First-principles data

perovskite BaTiO3 with 2 K at Ba sites and 2 Nb at Ti sites among 8 formula units, one quasi-random cell, stress-free, space group Cm; r2SCAN+rVV10 (remark: not checked against measurements); effective coordination number of Ba 11.8; largest displacement of Ba from its ideal site 0.12 Å; mean bond length of Ti 1.942 Å; shortest bond of Ti 1.813 Å; effective coordination number of Ti 4.9; largest displacement of Ti from its ideal site 0.23 Å